Calculations on the Ta-W-Mo compound Ta3W3Mo2 in Immm, No. 71 (under uniaxial strain of -2.4% in the [001] direction) with HISS yield a density of states within about 0.2 eV of the Fermi level of 0.409 states/eV per atom, an energy relative to the unstrained cell of 9.711 meV/atom and a uniaxial stress, positive in tension of -7.854 GPa.

With OFR2, we obtain for hexagonal Ni3Sn (at 8 GPa) a density of states within about 0.2 eV of the Fermi level of 0.561 states/eV per atom.

With DFT (PBEsol), we obtain for the V-Ag-In compound VAg6In in P4/mmm, No. 123 (remark: not the ground state) a density of states within about 0.2 eV of the Fermi level of 0.547 states/eV per atom, a spin polarisation near the Fermi level of 24.15 %, a shear modulus (Hill average) of 31.46 GPa, a Young's modulus (Hill average) of 86.25 GPa, an elastic constant C11 of 133.8 GPa and an elastic constant C12 of 96.37 GPa.

With vdW-DF-cx, we obtain for CoPtNi2Si5 (cobalt platinum nickel silicide) in P3m1, No. 156 a density of states within about 0.2 eV of the Fermi level of 0.384 states/eV per atom.

With DFT-LDA, we obtain for CrB-type VB in Cmcm, No. 63 (-2.25% strain along [100], no Poisson relaxation) a density of states within about 0.2 eV of the Fermi level of 0.306 states/eV per atom and a mean Fermi velocity of 4.162 10⁵ m/s.

With MS0, we obtain for CdO (cadmium oxide) in P4_2/mmc, No. 131 a density of states within about 0.2 eV of the Fermi level of 0.100 states/eV per atom.

Calculations on the Sr-Zn-Al compound Sr2Zn3Al5 in P-4m2, No. 115 (-1.5% equibiaxial strain in (110)) with PBEsol+D3(BJ) (remark: doubtful) yield a density of states within about 0.2 eV of the Fermi level of 0.345 states/eV per atom.

With HSE06 hybrid DFT, we obtain for VNb3C2N2 in P3m1, No. 156 a density of states within about 0.2 eV of the Fermi level of 0.438 states/eV per atom.

Calculations on T′-phase La2CuO4 ((100)-plane biaxial strain: +1.6%, cell clamped out of plane) with optB88-vdW yield a density of states within about 0.2 eV of the Fermi level of 0.160 states/eV per atom.

Calculations on trigonal BaSi2 (under uniaxial strain of +0.8% in the [11-20] direction) with rSCAN yield a density of states within about 0.2 eV of the Fermi level of 0.288 states/eV per atom and a mean Fermi velocity of 5.811 10⁵ m/s.

With DFT (PBEsol), we obtain for Pd3Ga in P63/mmc a density of states within about 0.2 eV of the Fermi level of 0.887 states/eV per atom.

Calculations on TaSbRh6 in P4/mmm, No. 123 (under uniaxial strain of -2.4% in the [110] direction) with rMS-RPBEl yield a density of states within about 0.2 eV of the Fermi level of 0.546 states/eV per atom.